CsBaTe2 (C2/m) was studied in HSEsol, where its energy of formation equals -1.42 eV/atom.

Within r2SCAN+rVV10, CoMnPN3 (Cc) is found to have an energy of formation of -0.50 eV/atom.